Computed values

the gas-phase reaction Ga(vinyl)3 → Ga(vinyl)2 + vinyl was studied in a collision-limit estimate on ωB97M-V//PBE0-D3(BJ) (remark: not checked against measurements), where its log₁₀ of the upper-bound high-pressure-limit rate coefficient in s⁻¹ at 200 °C equals -20.1, its log₁₀ of the upper-bound high-pressure-limit rate coefficient in s⁻¹ at 300 °C equals -13.2 and its log₁₀ of the upper-bound high-pressure-limit rate coefficient in s⁻¹ at 400 °C equals -8.3.
Within a collision-limit estimate on r2SCAN-D4//PBE0-D3(BJ), the gas-phase reaction GeCl2(OH)2 → GeCl(OH)2 + Cl (remark: not checked against measurements) is found to have a log₁₀ of the upper-bound high-pressure-limit rate coefficient in s⁻¹ at 200 °C of -24.8, a log₁₀ of the upper-bound high-pressure-limit rate coefficient in s⁻¹ at 300 °C of -17.5 and a log₁₀ of the upper-bound high-pressure-limit rate coefficient in s⁻¹ at 400 °C of -12.4.
Within a collision-limit estimate on ωB97M(2)//PBE0-D3(BJ), the gas-phase reaction [LiBr]2 → 2 LiBr (remark: not checked against measurements) is found to have a log₁₀ of the upper-bound high-pressure-limit rate coefficient in s⁻¹ at 200 °C of -5.6, a log₁₀ of the upper-bound high-pressure-limit rate coefficient in s⁻¹ at 300 °C of -1.8 and a log₁₀ of the upper-bound high-pressure-limit rate coefficient in s⁻¹ at 400 °C of 0.9.
Within a collision-limit estimate on CCSD(T)//PBE0-D3(BJ), the gas-phase reaction AsCl2(NH2) → AsCl2 + NH2 (remark: not checked against measurements) is found to have a log₁₀ of the upper-bound high-pressure-limit rate coefficient in s⁻¹ at 200 °C of -13.7, a log₁₀ of the upper-bound high-pressure-limit rate coefficient in s⁻¹ at 300 °C of -8.2 and a log₁₀ of the upper-bound high-pressure-limit rate coefficient in s⁻¹ at 400 °C of -4.4.
Within a collision-limit estimate on ωB97M(2)//PBE0-D3(BJ), the gas-phase reaction Ru(C6H6)(cod) → Ru(C6H6) + cod (cod: 1,5-cyclooctadiene) (remark: not checked against measurements) is found to have a log₁₀ of the upper-bound high-pressure-limit rate coefficient in s⁻¹ at 200 °C of -23.9, a log₁₀ of the upper-bound high-pressure-limit rate coefficient in s⁻¹ at 300 °C of -16.1 and a log₁₀ of the upper-bound high-pressure-limit rate coefficient in s⁻¹ at 400 °C of -10.7.
the gas-phase reaction NiCl2(CO) → NiCl2 + CO was studied in a collision-limit estimate on r2SCAN-D4//PBE0-D3(BJ) (remark: not checked against measurements; a ground state's spin is unsure), where its log₁₀ of the upper-bound high-pressure-limit rate coefficient in s⁻¹ at 200 °C equals 7.8, its log₁₀ of the upper-bound high-pressure-limit rate coefficient in s⁻¹ at 300 °C equals 9.2 and its log₁₀ of the upper-bound high-pressure-limit rate coefficient in s⁻¹ at 400 °C equals 10.2.
the gas-phase reaction SiF3(OSiMe3) → SiF3 + OSiMe3 was studied in a collision-limit estimate on CCSD(T)//PBE0-D3(BJ) (remark: not checked against measurements), where its log₁₀ of the upper-bound high-pressure-limit rate coefficient in s⁻¹ at 200 °C equals -49.1, its log₁₀ of the upper-bound high-pressure-limit rate coefficient in s⁻¹ at 300 °C equals -37.2 and its log₁₀ of the upper-bound high-pressure-limit rate coefficient in s⁻¹ at 400 °C equals -28.8.
Within a collision-limit estimate on PBE0-D3(BJ), the gas-phase reaction W(CO)5(OH2) → W(CO)5 + H2O (remark: not checked against measurements) is found to have a log₁₀ of the upper-bound high-pressure-limit rate coefficient in s⁻¹ at 200 °C of 7.1, a log₁₀ of the upper-bound high-pressure-limit rate coefficient in s⁻¹ at 300 °C of 8.7 and a log₁₀ of the upper-bound high-pressure-limit rate coefficient in s⁻¹ at 400 °C of 9.8.